DFT results

Within r²SCAN ΔSCF on r²SCAN+rVV10 geometries, an O atom (bonded to O, and to N of the surface) of intact adsorbed O3 on bare GaN (101̄0) substrate (coverage = 1.01/nm2) (remark: not checked against measurements; at best metastable, as a reacted form is lower) is found to have an O 1s initial-state shift vs O bound to O in gaseous O₃ of -0.87 eV.

An O atom (bonded to 2 Si at 1.62 Å with an angle of 132°; 3.3 Å from the defect's centre; 2.5 Å into the amorphous SiO2 from the interface) at a Si dangling bond (backed by three Si, a centre of the Pb family) with added F (charge 0; 0.1 Å into the Si from the interface) in a stack of Si(110) with an overlayer of SiO₂ was studied in r²SCAN ΔSCF on HSE06 geometries (remark: atoms' shifts narrowly missed their lab check; one small model of the interface), where its O 1s core-level shift relative to the same atom in the defect-free structure equals -0.07 eV.

Within r²SCAN+rVV10, the initially bare rutile TiO₂(110) surface at HBr coverage of 7.8 nm⁻² (1.15 nm^2 surface supercell) (remark: a rebuilt layer, which a real surface needn't reach; from a provisional projection; sensitive to the slab's thickness) is found to have an arithmetic mean of the H-O ICOHP over added H atoms bonded to 1 O of -8.49 eV and an average H–O ICOBI of added H atoms coordinated to 1 O of 0.66.

Within r²SCAN with a full core hole, the O atom (of those within 4 Å) whose 1s level changes most at an O vacancy (charge 0) in amorphous phase of In-Ga-Zn-O with 2:1:1 cation stoichiometry (remark: such values missed their lab check; a learned potential made the glass; some sites may ionize in a larger cell; some sites include a lasting rearrangement of the glass) is found to have an O K-edge NEXAFS centroid position (528 to 548 eV, broadened by 1 eV, energy axis calibrated on the experimental ZnO peak, mean of the 3 absorbing sites with a first coordination shell of 3 In) of 538.17 eV, a normalized first moment of the O K-edge XAS (528 to 548 eV, 1 eV broadening, aligned to the measured ZnO peak), averaged across the 3 sites with bonds to 3 In and 1 Zn of 538.34 eV, an O K-edge NEXAFS centroid position (528 to 548 eV, broadened by 1 eV, energy axis calibrated on the experimental ZnO peak, mean of the 3 absorbing sites with a first coordination shell of 4 In) of 538.35 eV, an O K-edge NEXAFS centroid position (528 to 548 eV, broadened by 1 eV, energy axis calibrated on the experimental ZnO peak, mean of the 3 absorbing sites with a first coordination shell of 1 In, 1 Ga and 2 Zn) of 538.68 eV, a mean shift of the O K-edge absorption onset relative to the same atom in the defect-free structure (33 sites) of -0.33 eV and a lowest value over 33 sites of the oxygen K-edge X-ray absorption onset shift, referenced to the same atom without the defect of -1.14 eV.